{"compound": "PtCuAl4", "space_group": "C2/m", "system": "(100) surface, 13.4 Å film", "method": "r²SCAN", "D(E) averaged from about 0.2 eV below to about 0.2 eV above E_F [states/eV per atom]": 0.373}
{"compound": "cubic MgYNiCu", "space_group": "No. 216", "method": "LDA", "D(E) averaged from about 0.2 eV below to about 0.2 eV above E_F [states/eV per atom]": 0.675, "average v_F [10⁵ m/s]": 5.332}
{"compound": "tetragonal PuIn", "space_group": "No. 123", "system": "(110) surface, 6.6 Å thick film", "method": "LDA", "D(E) averaged from about 0.2 eV below to about 0.2 eV above E_F [states/eV per atom]": 3.644, "spin polarisation near the Fermi level [%]": 84.06, "largest single-site spin moment (m_max) [μB]": 5.066}
{"compound": "trigonal La2Pt3NiIn2", "space_group": "No. 156", "system": "(11-20) surface, 6.9 Å thick film", "method": "optB88-vdW", "D(E) averaged from about 0.2 eV below to about 0.2 eV above E_F [states/eV per atom]": 0.581}
{"compound": "tetragonal HfTi4C2N3", "space_group": "No. 107", "system": "(110) surface, 4.3 Å thick film", "method": "r²SCAN", "D(E) averaged from about 0.2 eV below to about 0.2 eV above E_F [states/eV per atom]": 0.389}
{"compound": "V2CrS6", "space_group": "C2/m", "method": "r²SCAN", "D(E) averaged from about 0.2 eV below to about 0.2 eV above E_F [states/eV per atom]": 0.460, "spin polarisation near the Fermi level [%]": 84.45, "largest single-site spin moment (m_max) [μB]": 2.585}
{"compound": "IrRh3", "system": "(111) film, about 11 Å thick, with Pt for the outermost Ir", "method": "vdW-DF3-opt2", "D(E) averaged from about 0.2 eV below to about 0.2 eV above E_F [states/eV per atom]": 1.347}
{"compound": "V3W2Al", "space_group": "P4/mmm", "system": "(101) surface, 11.7 Å film", "method": "HISS", "D(E) averaged from about 0.2 eV below to about 0.2 eV above E_F [states/eV per atom]": 0.555}
{"compound": "orthorhombic Sc3RhGaAl2Sn2", "space_group": "No. 38", "method": "r²SCAN", "D(E) averaged from about 0.2 eV below to about 0.2 eV above E_F [states/eV per atom]": 0.315}
{"compound": "ZrAuIn", "space_group": "P63mc", "system": "(11-20) surface, 4.6 Å film", "method": "r2SCAN+SOC", "D(E) averaged from about 0.2 eV below to about 0.2 eV above E_F [states/eV per atom]": 0.925}
{"compound": "tetragonal Nb6VPd", "space_group": "No. 139", "system": "(100) surface, 6.9 Å thick film", "method": "r2SCAN+SOC", "D(E) averaged from about 0.2 eV below to about 0.2 eV above E_F [states/eV per atom]": 1.166}
{"compound": "Ni2CuIn2", "system": "(11-20) surface slab, approximately 8 Å thick, indexed in the ordered unit cell, with Sn on the outermost In sites", "method": "HSE06", "D(E) averaged from about 0.2 eV below to about 0.2 eV above E_F [states/eV per atom]": 0.452}
{"compound": "monoclinic potassium hexabromoosmate", "space_group": "No. 12", "system": "(110) surface, 11.7 Å thick film", "method": "optPBE-vdW", "D(E) averaged from about 0.2 eV below to about 0.2 eV above E_F [states/eV per atom]": 0.700, "spin polarisation near the Fermi level [%]": -99.96, "largest single-site spin moment (m_max) [μB]": 1.430}
{"compound": "tetragonal TiCuGeSi", "space_group": "No. 129", "system": "(100) surface, 7.2 Å thick film", "method": "PBEsol", "remark": "doubtful", "D(E) averaged from about 0.2 eV below to about 0.2 eV above E_F [states/eV per atom]": 0.641}
{"compound": "Sr3Rh4Zn2", "system": "(001) surface slab, approximately 8 Å thick, indexed in the ordered unit cell, with Pd on the outermost Rh sites", "method": "LDA (VWN)", "remark": "doubtful", "D(E) averaged from about 0.2 eV below to about 0.2 eV above E_F [states/eV per atom]": 0.724}
{"compound": "tetragonal Hf4NbC5", "space_group": "No. 87", "system": "(100) surface, 7.2 Å thick film", "method": "HSE06", "D(E) averaged from about 0.2 eV below to about 0.2 eV above E_F [states/eV per atom]": 0.212}
{"compound": "tetragonal ZrRh5In4", "space_group": "No. 123", "method": "PBEsol", "D(E) averaged from about 0.2 eV below to about 0.2 eV above E_F [states/eV per atom]": 0.450}
{"compound": "rhombohedral CoNi3Cu4", "space_group": "No. 160", "method": "r²SCAN", "D(E) averaged from about 0.2 eV below to about 0.2 eV above E_F [states/eV per atom]": 0.707, "spin polarisation near the Fermi level [%]": -55.24, "largest single-site spin moment (m_max) [μB]": 1.926}
{"compound": "monoclinic SrZnSn2", "space_group": "No. 11", "system": "(010) surface, 4.5 Å thick film", "method": "BEEF-vdW", "remark": "doubtful", "D(E) averaged from about 0.2 eV below to about 0.2 eV above E_F [states/eV per atom]": 0.638}
{"compound": "Li2AuSn2", "space_group": "I41/amd", "method": "PBEsol+D3", "D(E) averaged from about 0.2 eV below to about 0.2 eV above E_F [states/eV per atom]": 0.263}
{"compound": "Pd8Si2P", "space_group": "C2/m", "system": "(110) surface, 7.7 Å film", "method": "HSE06", "D(E) averaged from about 0.2 eV below to about 0.2 eV above E_F [states/eV per atom]": 0.268}
{"compound": "L12 Mn3Sb", "space_group": "No. 221", "method": "HSE06", "D(E) averaged from about 0.2 eV below to about 0.2 eV above E_F [states/eV per atom]": 0.830, "spin polarisation near the Fermi level [%]": -72.86, "largest single-site spin moment (m_max) [μB]": 4.152}
{"compound": "tetragonal LaPt3Sb", "space_group": "No. 107", "system": "(100) surface, 10.4 Å thick film", "method": "r²SCAN", "D(E) averaged from about 0.2 eV below to about 0.2 eV above E_F [states/eV per atom]": 0.488}
{"compound": "In3Te", "space_group": "P4/mmm", "system": "(110) surface, 5.6 Å film", "method": "HSE06", "D(E) averaged from about 0.2 eV below to about 0.2 eV above E_F [states/eV per atom]": 0.450}